DFT results

tetragonal AgV2F11 [I4/mcm] | DFT (r2SCAN) | electron density of states mass: 27 m_e | effective density of conduction states at 300 K: 3.6e+21 per cm³ | distance to the next conduction band: 0.00 eV | hole mass: 16 m_e | hole density of states mass: 13 m_e | effective density of valence states at 300 K: 1.2e+21 per cm³
monoclinic Tl2Mn2VSe4 [C2/m] | DFT (r2SCAN) | electron density of states mass: 1.5 m_e | effective density of conduction states at 300 K: 4.7e+19 per cm³ | distance to the next conduction band of its spin: 0.07 eV | hole mass: 4.7 m_e | hole density of states mass: 5.6 m_e | effective density of valence states at 300 K: 3.4e+20 per cm³
rhombohedral CsTl2Zn2Cl7 [R32] | r2SCAN+rVV10 | electron density of states mass: 2.8 m_e | effective density of conduction states at 300 K: 1.2e+20 per cm³ | distance to the next conduction band: 1.01 eV | hole mass: 3.6 m_e | hole density of states mass: 3.2 m_e | effective density of valence states at 300 K: 1.4e+20 per cm³
monoclinic NaOsH2Br8 [C2/m] | r2SCAN+rVV10 | electron density of states mass: 3.5 m_e | effective density of conduction states at 300 K: 1.6e+20 per cm³ | distance to the next conduction band of its spin: 0.11 eV | hole mass: 1.4 m_e | hole density of states mass: 2.5 m_e | effective density of valence states at 300 K: 1e+20 per cm³